Computed values

When tetragonal (P42/nmc) Hf0.5Zr0.5O2 with La on 6.25% of the cation sites, Gd on 6.25% of the cation sites and compensating vacancies on 3.12% of the O sites (stress-free, one quasi-random Hf14Zr14La2Gd2O62 cell) is calculated with LDA (remark: not checked against measurements; the tetragonal cell is distorted, and is tetragonal only on average), the mean optical dielectric constant is 5.28.
We ran r2SCAN+rVV10 on a Mo-for-Bi substitution in BiSbTe3 [P2/m, #10] (alloy with an ordered atomic arrangement) and found that its closest molybdenum–tellurium distance, charge state 0 is 2.82 Å and its Δr(Mo) from the lattice site, q = 0 is 0.25 Å.
We ran rev-vdW-DF2 on CH3C(CH3)NCHCH2 adsorbed on the Al-terminated Ni2Al3(10-11) surface and found that its ΔZPVE on adsorption is 0.05 eV, its net Bader charge of the adsorbate is -1.61 e, its adsorption-induced work function shift Δφ for a surface area of 1.21 nm² per adsorbate is -0.24 eV and its highest unscaled harmonic adsorbate frequency ω_max is 3054 cm^-1.
We ran r2SCAN+rVV10 on a C atom (bonded to 3 H and N; one of 2 alike) of intact adsorbed SiMe3(NMe2) on pristine GaN(10-10) (1.01 nm⁻² coverage) (remark: at best metastable, as a reacted form is lower) and found that its C-H bond distance is 1.09 Å, its C-N bond distance is 1.49 Å and its z coordinate relative to the highest non-hydrogen atom of the slab without adsorbate is 2.4 Å.
When Mg at the coincidence interface of Cu(111) with N-terminated wurtzite AlN(000-1) (most stable site, one solute atom per 0.72 nm², matched at 13:9 surface cells, rotated by 13.9°, AlN strained by -2.2% and -2.2%) is calculated with r²SCAN (remark: an idealized interface, with no sites tried inside the AlN), the d_min(Mg-N) at the Mg solute is 2.20 Å, the d_min(Mg-Cu) at the Mg solute is 2.56 Å, the d_min(Mg-Al) at the Mg solute is 2.73 Å, the Bader charge of the magnesium solute is 1.66 e and the Voronoi polyhedral volume of the Mg solute atom is 13.2 Å3.
When an O atom (bonded to 1 In and 2 Ga; 2.86 Å from the defect) at interstitial H (charge -1; as a hydroxyl; nearest metals In at 2.4 Å, Ga at 2.6 Å, In at 2.8 Å, Ga at 3.1 Å and Ga at 3.3 Å) in indium gallium oxide (amorphous, 1 In per 1 Ga) is calculated with LAK on r2SCAN geometries (remark: such values missed their lab check; a learned potential made the glass; metals trap two of the electrons, and in HSE06 such forms are almost never as stable as charge +1), the ¹⁷O quadrupole coupling constant (C_Q) is 3.41 MHz.
We ran PBEsol on r2SCAN+rVV10 geometries on a free-standing (101) film of 8 cation layers cut from polar orthorhombic (Pca21) Hf0.5Zr0.5O2 (polar axis c, Hf and Zr in alternate planes, with 1 × (F⁻ added on the positive face and O replaced by F on the negative face) per 37 Å² cell) (remark: not checked against measurements; the bare film is only metastable) and found that its reaction energy per pair of surface charges added to the bare film, consuming HF and releasing H2O (negative = favorable) is -3.831 eV.
We ran PBEsol on r2SCAN geometries on a Zn-for-Ti substitution in dititanium nitride (Ti2N) [P42/mnm, #136] (rich limits from the elemental reference phases or the onset of spontaneous vacancy formation, neglecting secondary compound phases) (remark: not checked against measurements) and found that its solution energy of Zn under Ti-rich conditions, relative to bulk Zn is 3.22 eV and its solution energy of Zn under N-rich conditions, relative to bulk Zn is 1.01 eV.
We ran r2SCAN+rVV10 on a B atom (in BH2; bonded to 2 H, and to 3 Al of the surface) of the adsorbed product of the step BH3 → BH2* + H* on bare Al(111) (coverage 0.91 per nm²) (remark: the product may have lower forms) and found that its shortest B–H bond length is 1.20 Å, its maximum bond distance r_max(B–H) is 1.24 Å, its minimum B–Al bond distance to the substrate is 2.15 Å, its longest B–Al bond length to the surface is 2.18 Å and its z coordinate relative to the highest non-hydrogen atom of the slab without adsorbate is 1.4 Å.
When the reaction SiCl4* → SiCl3* + Cl* on Si-terminated NiSi2(111) precovered with 5.2 Cl per nm² (1.15 nm² of surface per periodic cell) is calculated with optB88-vdW//rev-vdW-DF2 (remark: the same calculation in rev-vdW-DF2 missed its lab check on clean surfaces' barriers; it binds differently on the clean surface), the ΔEa,app (covered − clean), with gas-phase reference states is 0.52 eV.
When the Mo_Al defect near the amorphous Al2O3/1L MoS2 interface (4-coordinated site (all O) in amorphous Al2O3, 2.3 Å away from interface 1) is calculated with HSE06+D3(BJ) (remark: one site in one model; this method missed its lab check), the isotropic 95Mo hyperfine parameter at the most spin-polarized atom in charge state 0 is 83.9 MHz.
We ran HSE06 ΔSCF on r2SCAN+rVV10 geometries on a surface O atom (bonded to H and Si, and to Si of the adsorbate; donating an H bond to O; 0.1 Å below the adsorbate-free surface's top heavy atom) beside intact adsorbed SiH2 on α-quartz SiO2(0001) with a geminal silanol surface concentration of 9.7 × 10¹⁴ cm⁻² (0.70 nm⁻² coverage) (remark: its lab check passed, but had no case like this) and found that its O 1s BE (vs. E_vac of the adsorbate-free surface, one-point calibration to experiment) is 539.05 eV and its ΔBE(O 1s) vs. the substrate peak is 1.07 eV.
We ran optB88-vdW//rev-vdW-DF2 on the reaction Ir(EtCp)(cod)* + O* → Ir(EtCp)* + cyclo[CH(O)CH2CH2CHCHCH2CH2CH]* on Ir(211) (cod: 1,5-cyclooctadiene) (remark: this method puts whole depositions too far uphill; an adsorbate's ring lies on the surface, and has nearly left its metal) and found that its surface reaction energy ΔE, each adsorbate in its own cell is -0.72 eV.
When the Si-H pair (Si(In)–H(i)) in CuAu-I ordered GaInAs2 [P-4m2, #115] (In and Ga in alternate (001) planes (the real alloy is mostly random), charge 0, Cs symmetry, local vibrational mode: the 3rd highest of 5, a bend or wag of H across its bond to Si) is calculated with r²SCAN, the harm. freq. is 817 cm^-1, the harmonic wavenumber for a supercell of 64 lattice sites with single-k-point sampling is 825 cm^-1 and the wavenumber ν̃ in the harmonic approximation for ²H on the defect's H site is 584 cm^-1.
We ran PBEsol on diffusion of Ni along the Σ11 (113)[1-10] symmetric tilt GB in fcc Rh (remark: the same calculation in r2SCAN missed its lab check) and found that its energy of substitutional Ni relative to the lowest-energy Ni configuration there is 0.00 eV, its energy of substitutional Ni paired with an Rh-site vacancy, relative to the lowest-energy Ni state there is 1.74 eV and its E(Ni interstitial or interstitialcy) − E(most stable Ni state there) is 2.50 eV.
We ran HSE06 on the Si-Ti pair (Si(Al)–Ti(Al)) in wurtzite aluminum nitride [P63mc, #186] (charge +1, spin 1/2, about C1 symmetry, nucleus: Al with 4 N at 1.88 to 1.90 Å, 3.02 Å from the atom with the most spin) (remark: the isotropic part lacks core polarization) and found that its a_iso(²⁷Al) is 14.8 MHz and its ²⁷Al anisotropic hyperfine constant b (A∥ = a + 2b) is 0.75 MHz.
We ran transition-state theory on RPBE with r2SCAN+rVV10's prefactor on Ta/Cu(100) (single adatom, 1.5% biaxial tensile strain) (remark: not checked against measurements; functionals disagree on its spin; the prefactor is assumed, and may be tenfold off) and found that its rate constant kex(25 °C) per path for exchange with a surface atom is 1.7e+08 s⁻¹, its rate constant kex(100 °C) per path for exchange with a surface atom is 1.2e+09 s⁻¹, its rate constant kex(250 °C) per path for exchange with a surface atom is 1e+10 s⁻¹ and its rate constant kex(400 °C) per path for exchange with a surface atom is 3.4e+10 s⁻¹.
When gaseous MoH2(EtCp)(HCOO) is calculated with ωB97X-D3(BJ), the magnitude of the dipole moment is 2.33 D.
When the dissociation of adsorbed MoO2Br2 into adsorbed MoO2Br and Br on the I-covered, Si-terminated Mo3Si(110) surface (5.9 I nm⁻²) (1.35 nm² of surface per periodic cell) is calculated with optB88-vdW//rev-vdW-DF2 (remark: the same calculation in rev-vdW-DF2 missed its lab check on clean surfaces' barriers; the layer rearranges into a higher form than its reference, and a lower one may exist; the barrier may be far too high, as the path may not begin at the reactant's lowest pose; only an estimate, as no saddle converged), the Ea from the adsorbed reactant is 0.37 eV.
When the reaction SiHCl3* → SiHCl2* + Cl* on Si-terminated C54-TiSi2(111) precovered with 3.9 (Cp) per nm² (1.82 nm² of surface per periodic cell) is calculated with harmonic transition-state theory on rev-vdW-DF2 (remark: this method missed its lab check on clean surfaces' barriers; the layer has a lower arrangement that the search missed), the log10 of the forward rate constant in s⁻¹ at 200 °C is -8.0, the log10 of the forward rate constant in s⁻¹ at 300 °C is -4.6, the log10 of the forward rate constant in s⁻¹ at 400 °C is -2.1 and the log10 of the reactive uptake coefficient at 300 °C, excluding site blocking by the layer is -17.6.
We ran r2SCAN-D4//ωB97X-D3(BJ) on the gas-phase abstraction Nb(CH3)3Cl2 + O → Nb(CH2)(CH3)2Cl2 + OH (remark: the same calculation in ωB97M-V missed its lab check on activation energies) and found that its ΔH‡(298 K) relative to separated reactants on the triplet surface is -26.8 kJ mol⁻¹.
When Si2H6 adsorbed on Si-terminated CoSi2(111) precovered with 3.4 (EtCp) per nm² (1.49 nm² cell) is calculated with rev-vdW-DF2 (remark: the layer has a lower arrangement that the search missed), the maximum Si–H bond distance in the adsorbate is 1.50 Å and the d(Si–Si) in the adsorbate is 2.35 Å.
We ran HSE06 + one-dimensional multiphonon theory on the H-H pair (H(i)–H(i)) in beta-silicon nitride [P63/m, #176] (total spin moment of 1 μB in the -1 charge state and 0 μB in the -2 charge state, with a metastable structure in the -1 charge state) (remark: one charge is never the lowest (negative U); the pair isn't bound at some charges; such values missed their lab check badly, and real capture can be far faster) and found that its direct multiphonon electron capture cross-section at 300 K, charge state -1 is 1.2e-20 cm², its direct multiphonon electron capture cross-section at 150 K, charge state -1 is 1e-21 cm², its direct multiphonon electron capture cross-section at 450 K, charge state -1 is 6.1e-20 cm², its direct multiphonon electron capture coefficient at 300 K for the defect in charge state -1 is 1.6e-13 cm³/s and its local Arrhenius activation energy of the electron-capture cross-section σn at about 300 K, trap charge -1 before capture is 0.10 eV.
We ran PBEsol on rescaled r2SCAN geometries on a freestanding [2-1-10]-oriented nanowire, 1.06 nm in diameter, of Al3Cu2 [P-3m1, #164] (25-atom Al15Cu10 repeat unit) (remark: run without spin, though it may be magnetic) and found that its DOS at EF is 0.425 states/(eV atom).